Simulation summary

G₀W₀@r²SCAN (with r²SCAN's spin-orbit coupling added) gives scheelite-type MoO<sub>4</sub>Sr (I4<sub>1</sub>/a) a theoretical minimum direct band gap (G0W0+SOC) of 6.22 eV and a lowest direct bandgap relative to the fundamental bandgap (one-shot GW with spin-orbit interaction) of 0.00 eV.
G₀W₀@r²SCAN (with r²SCAN's spin-orbit coupling added) predicts that Br<sub>2</sub>Ca<sub>2</sub>O (Ibam) has a theoretical minimum direct band gap (G0W0+SOC) of 6.16 eV and a lowest direct bandgap relative to the fundamental bandgap (one-shot GW with spin-orbit interaction) of 0.00 eV.
G₀W₀@r²SCAN (with r²SCAN's spin-orbit coupling added) gives Na<sub>2</sub>O<sub>4</sub>Se (Cmcm) a theoretical minimum direct band gap (G0W0+SOC) of 7.61 eV and a lowest direct bandgap relative to the fundamental bandgap (one-shot GW with spin-orbit interaction) of 0.15 eV.
G₀W₀@r²SCAN (with r²SCAN's spin-orbit coupling added) gives MgO<sub>6</sub>Sr<sub>2</sub>Te (R-3) a theoretical minimum direct band gap (G0W0+SOC) of 5.66 eV and a lowest direct bandgap relative to the fundamental bandgap (one-shot GW with spin-orbit interaction) of 0.02 eV.
G₀W₀@r²SCAN (with r²SCAN's spin-orbit coupling added) gives AsBO<sub>3</sub> (P2<sub>1</sub>3) a theoretical minimum direct band gap (G0W0+SOC) of 8.51 eV and a lowest direct bandgap relative to the fundamental bandgap (one-shot GW with spin-orbit interaction) of 0.00 eV.
G₀W₀@r²SCAN (with r²SCAN's spin-orbit coupling added) gives B<sub>3</sub>O<sub>6</sub>Sb (C2) a theoretical minimum direct band gap (G0W0+SOC) of 7.07 eV and a lowest direct bandgap relative to the fundamental bandgap (one-shot GW with spin-orbit interaction) of 0.54 eV.